monoclinic Mg$_3$Te$_2$Se (Cc), substitutional F impurity at the Se site (FSe) by DD-RSH-CAM (remark: further charges may be stable) => (+1/−1) transition level above the valence band 2.91 eV, (+1/−1) transition level below the conduction band 1.02 eV
La3HfBi5 (P63/mcm), (10-10) surface, ending in La over Bi by r2SCAN+rVV10 => mean in-plane tensile surface stress 0.5 N/m
monoclinic Ba$_2$BiTaO$_6$ (C2/m), substitutional F impurity at the O site (FO), Wyckoff 8j, x = 0.03, y = 0.27, z = 0.31 by HSE06 (remark: The perfect crystal gains by a distortion that a defect or a carrier set off in another calculation, so it is probably unstable at 0 K, and these numbers are for the undistorted form) => (+1/−1) transition level above the valence band 2.88 eV, (+1/−1) transition level below the conduction band 0.65 eV
ScGeSbO6 (P42nm), Ge on Sb's site by DD-RSH-CAM (remark: further charges may be stable) => (0/−1) acceptor level above the valence band 1.93 eV, (0/−1) acceptor level below the conduction band 3.17 eV
bulk 2H-WSe$_2$, La$_{\mathrm{i}}$ diffusion, triply positive by HSE06 (remark: r2SCAN's barrier changed by -0.38 eV from the smaller supercell to the larger, so it may not be converged in the cell's size) => energy barrier for migration within the (0 0 1) plane 1.76 eV
Sc3P (Pnma), (100) surface, ending in Sc over Sc by r2SCAN => electron work function 2.95 eV
(100)-oriented orthorhombic BaZn$_2$Sb$_2$ surface (Pnma), terminated by Ba over Sb by r2SCAN+rVV10 => outward displacement of the outermost Ba atoms relative to the slab centre -0.55 angstrom
(130)-oriented orthorhombic Ba$_4$In$_6$O$_{13}$ surface (Iba2), terminated by O over InO, O and Ba, from the bulk band edges by r2SCAN => electron affinity χ 3.86 eV